Calculated properties

HSE03 predicts that a (112̄0) thin film of BeZnS₂ (about 7 Å thick ({110} on the underlying cubic axes), with O for the outermost S) has an ionization potential of 6.53 eV.
OFR2 gives the Taᵢ[0] defect in Ta₂CSi (P6₃/mmc, #194) (32-atom cell) a near-Fermi-level density of states (DOS, window half-width ≈ 0.4 eV) of 0.346 states/eV per atom.
LDA predicts that a (010)-oriented surface of Ni₃Te₂Se₄ (C2/m, #12) (7.3 Å film) has a work function of 5.13 eV.
HSEsol gives Ti5Re3 (Pmm2) a calculated band gap of 0.00 eV.